Simulation summary

We ran HSE06 on interstitial K (K_i) diffusion in Si (path: the lowest for long-range travel, charge +1) and found that its activation energy for migration is 1.52 eV.

We ran PBEsol on the Si vacancy on Ni-terminated δ-Ni2Si(100) (ideal cut, lowest-energy termination) (remark: the same calculation in r2SCAN missed its lab check on pure metals' adatoms; its lowest form is Ni vacancy plus Ni on Si's site; a lower path may exist) and found that its migration energy along [010] is 1.36 eV, its effective diffusion barrier along [010], formation energy plus migration barrier, stoichiometric crystal at 300 °C is 2.89 eV, its ETS − E(lowest metastable state) on the migration path along [010] is 1.34 eV, its E‡ for migration parallel to [010], relative to the unreconstructed defect configuration is 1.16 eV, its diffusion barrier Em perpendicular to [010] is 2.67 eV and its ΔEf + ΔEm for diffusive transport perpendicular to [010], stoichiometric crystal at 300 °C is 4.20 eV.

We ran RPBE on diffusion of the Al self-interstitial along the coincidence interface of Al3Sc(111) with Si-terminated 3C-SiC(111) (4:13 lattice match, 13.9° rotation, strains of 4.1% and 4.1% in SiC) (remark: the same calculation in r2SCAN missed its lab check; an idealized interface; metastable, as the host can rebuild around the defect) and found that its migration energy along [10-1] is 0.33 eV, its migration energy along [-12-1] is 0.33 eV, its lowest activation energy for migration along the boundary minus that in the bulk is 0.28 eV and its migration barrier in the easiest direction minus the bulk's, plus the segregation energy is -0.73 eV.

When interstitial Li (Li_i) diffusion in InGaZnO4 [P2/m] (with its cations ordered, path: the lowest for long-range travel along one line, charge +1) is calculated with r²SCAN (remark: not checked against measurements), the activation energy for migration is 0.33 eV.

We ran r²SCAN on substitutional Os on the Al sublattice paired with a single Al vacancy in Os2Al3 [I4/mmm] (remark: this method missed its lab check on diffusion in compounds; its lowest form is Os vacancy plus 2 × Os on Al's site; uses lower magnetic states in which it wasn't relaxed) and found that its migration barrier in the basal plane is 1.63 eV, its activation enthalpy of diffusion perpendicular to c, ΔHf + ΔHm, at stoichiometry and 300 °C is 4.91 eV and its transition-state energy for basal-plane migration, referenced to the unreconstructed defect is 1.09 eV.

When Al on Cu's site paired with one Cu vacancy in CuAl [C2/m] (cell with β = 125°) is calculated with r²SCAN (remark: this method missed its lab check on diffusion in compounds; a lower path may exist; the path runs obliquely to this direction), the c-axis migration barrier is 1.55 eV, the defect formation energy plus migration barrier along the c axis, stoichiometric crystal at 300 °C is 2.33 eV and the migration barrier along the c axis relative to the lowest metastable state on the path is 1.47 eV.

When diffusion of the Si vacancy along the (131) twin boundary in C54 TiSi2 (with a the shortest axis and c the longest) is calculated with PBEsol (remark: not checked against measurements), the migration energy along [10-1] is 0.99 eV, the Em (in-plane, ⊥ [10-1]) is 1.27 eV, the lowest activation energy for migration along the boundary minus that in the bulk is 0.51 eV and the migration barrier in the easiest direction minus the bulk's, plus the segregation energy is -0.75 eV.

When Li diffusing by the vacancy mechanism in RuAl [Pm-3m] (substitutional on the Al site, paired with V_Al) is calculated with RPBE on r2SCAN geometries (remark: not checked against measurements; a structure wasn't relaxed in its final electronic state; an upper bound; activation energies built on it missed their lab check), the 3D migration barrier is 3.00 eV and the energy of the highest solute–vacancy exchange transition state above the lowest-energy solute–vacancy pair is 2.58 eV.

We ran PBEsol on O-vacancy-assisted migration of O-site N in θ-Al2O3 [C2/m] (path: the lowest for long-range travel along one line, charge +1) (remark: not checked against measurements) and found that its activation energy for migration is 2.73 eV.

We ran RPBE on r2SCAN geometries on Ta diffusing by the vacancy mechanism in TiAl3 [I4/mmm] (substitutional on the Al site, paired with V_Al) (remark: not checked against measurements; a lower, disordered structure isn't counted; an upper bound; activation energies built on it missed their lab check) and found that its migration barrier within the (001) plane is 1.29 eV, its upper bound on the 3D migration barrier is 1.78 eV and its energy of the highest solute–vacancy exchange transition state above the lowest-energy solute–vacancy pair is 0.91 eV.

When Ir-vacancy-assisted migration of Ir-site Mn in Ir (path: the lowest for long-range travel) is calculated with r²SCAN, the activation energy for migration is 2.54 eV.

When interstitial Ni (Ni_i) diffusion in Ta2C [P-3m1] is calculated with HSE06 on r2SCAN geometries (remark: not checked against measurements; a hybrid on so coarse a k-mesh is unreliable in a metal), the migration barrier within the (001) plane is 2.78 eV.